Computed values

An O atom (bonded to 1 In, 1 Ga and 1 Zn; 3.09 Å from the defect) at an O vacancy (charge 0; the missing O was bonded to 1 In, 1 Ga and 1 Zn; nearest metals In at 1.3 Å, Ga at 1.7 Å, Zn at 3.2 Å, In at 3.4 Å and Zn at 3.5 Å) in amorphous multicomponent oxide with In, Ga and Zn cations in a mole ratio of 1:2:1 was studied in LAK on r2SCAN geometries (remark: such values missed their lab check; a learned potential made the glass; includes a lasting rearrangement of the glass), where its ¹⁷O C_Q equals 4.20 MHz.

one additional S atom incorporated in an amorphous WSi2 matrix (in one cell, at the most stable site, with nearby atoms Si 2.32, W 2.37, W 2.43, W 2.56, Si 2.58 Å away, without zero-point energy) was studied in r2SCAN (remark: not checked against measurements; a most stable site has a host atom moved to another place, and a lower one may have been missed; a learned potential made the glass), where its solution energy per atom at the most stable site relative to triplet S2 gas equals -0.30 eV.

Within HSE06, Ba on Hf's site next to S on O's site in monoclinic HfO2 (space group P21/c) (charge -1, spin 1/2, on the O site with 3 Hf at a mean 2.08 Å, about C1 symmetry, nucleus: S with 2 O at 2.31 to 2.54 Å, 3 Hf at 2.45 to 2.71 Å and 1 Ba at 2.97 Å, part of the defect and with the most spin) (remark: this charge is never the stable one; the isotropic part lacks core polarization) is found to have a sulfur-33 hyperfine interaction principal value closest to zero of -27.1 MHz, a sulfur-33 hyperfine interaction principal value of second-largest magnitude of -27.5 MHz and a ³³S principal hyperfine coupling constant of largest magnitude of 154 MHz.

Within PBEsol + Kubo-Greenwood, Si lattice sites left vacant at random in vanadium disilicide (space group P6222) (12.2 per 100 lattice sites, or 18% of the Si sites, begun with parallel moments, atoms at rest, averaged over directions, two spin channels in parallel) (remark: spin mixing could raise it; the host has few or slow carriers, so it may be off severalfold; the lattice partly rebuilt itself on relaxing; a cell changed shape, which a film might not allow) is found to have a ρ_res of 205 micro-ohm cm and a specific residual resistivity of the defects ρ0/c of 17 μΩ cm per % of sites.

The band of the umbrella of CH3 bonded to Si (3 modes per cell) at the reacting site before the step O-SiMe3* + [AlMe2(OiPr)]2 → O-Al2Me3(OiPr)2* + SiMe4 (earlier: SiMe3(NMe2) binds at O-H and loses NMe2 as HNMe2) on OH-terminated α-cristobalite SiO2(101) with 4.9 single Si-OH groups per nm² (1.6 nm² cell) was studied in rev-vdW-DF2 (remark: such values missed their lab check in r2SCAN+rVV10), where its harmonic freq. (intensity-weighted avg.) equals 1243 cm⁻¹.

CH2CH2OH adsorbed on the (111) face of iridium with an existing adlayer of 3.1 acac/nm² (1.61 nm² cell, acac: acetylacetonate) was studied in RPBE//rev-vdW-DF2 (remark: the same calculation in rev-vdW-DF2 missed its lab check on clean surfaces; the layer rearranges into a lower form than its reference; the layer has a lower arrangement that the search missed; the search may have missed a lower arrangement of the layer), where its reaction energy to form it from the gases CH4, H2O and H2 equals 3.89 eV.

the aqueous [In(C4H4O6)(OH)(H2O)4] complex (octahedral, singlet, ligand bound by 1 carboxyl O, protonated at alcohol O ×2; ligand, in any protonation state: L-tartrate) was studied in ωB97M-V/SMD//B3LYP-D4 with no outer waters, where its IAO-derived charge on the indium atom equals 1.61 e, its ligand IAO charge, L-tartrate equals -1.45 e, its IAO charge on the hydroxide ligand equals -0.61 e, its mean net charge per inner-sphere water molecule in the intrinsic atomic orbital basis equals 0.11 e and its IAO charge on the most positive H equals 0.438 e.

Y incorporated on the Zn sublattice in ordered Mg0.125Zn0.875Se (space group F-43m) (an ordered alloy, on the 4b site with 4 Se neighbours at a mean 2.47 Å, with the pure elements as reservoirs) was studied in r2SCAN with HSE06 band edges (remark: not checked against measurements), where its E_form (EF at midgap) equals -2.05 eV and its equilibrium charge state for a mid-gap Fermi level equals 1 e.

Within binary-encounter-Bethe (BEB) theory on G0W0 levels//ωB97X-D3(BJ), gaseous HNCO (name: isocyanic acid) (remark: not checked against measurements) is found to have an energy of the electron-impact ionisation cross-section maximum of 92 eV.

YPt2Si2 (space group I4/mmm) was studied in r2SCAN (remark: not checked against measurements; the lattice has imaginary phonons at 295 K in one or more functionals), where its SF, summed over both spins equals 27.3 Å⁻², its average carrier speed at the Fermi level equals 6.21 ×10⁵ m/s and its electronic density of states at the Fermi energy, N(EF) equals 0.531 states/(eV atom).

Within LAK on r2SCAN geometries, an O atom (bonded to 2 In and 2 Zn; 3.73 Å from the defect) at interstitial H (charge -1; as a hydroxyl; nearest metals Zn at 2.5 Å, Zn at 2.5 Å, Zn at 2.6 Å, Zn at 2.7 Å and In at 2.9 Å) in amorphous In-Zn oxide (In:Zn = 1:5) (remark: such values missed their lab check; a learned potential made the glass; it may ionize in a larger cell; metals trap two of the electrons, and in HSE06 such forms are almost never as stable as charge +1; includes a lasting rearrangement of the glass) is found to have a ¹⁷O C_Q of 2.00 MHz.

The recoil ejection of GeH from the surface of Ge(100)-(2×1) with one OH–H pair on every dimer, OH all on the same side of the row (kick along the outward normal to the group GeH as a whole, which has 3 Ge-Ge bonds to the surface and whose Ge lies 2.12 Å below the highest atom, 1.28 nm² cell at 0 K, one trajectory after a recoil of 8.223 eV) was studied in r2SCAN molecular dynamics, where its outward normal displacement Δz of GeH at 124.71 fs equals 3.51 angstrom, its outward normal displacement Δz of GeH at 154.81 fs equals 4.00 angstrom and its outward normal displacement Δz of GeH at 187.88 fs equals 4.51 angstrom.